Computed values

RPBE+D4 predicts that Al diffusion along the coherent interface of Cu(111) with two sheets of h-BN (1:1 supercell match, relative rotation 0°, with the strain (0.7% and 0.7%) applied to BN) (remark: the same calculation in r2SCAN missed its lab check; an idealized interface) has an activation energy for migration of the Al–vacancy pair on Cu sites along [-101] of 0.74 eV, an activation energy for migration of the Al–vacancy pair on Cu sites along [1-21] of 0.74 eV, a migration activation energy Em of interstitial(cy) Al parallel to [-101] of 1.09 eV and a migration activation energy Em of interstitial(cy) Al parallel to [1-21] of 1.09 eV.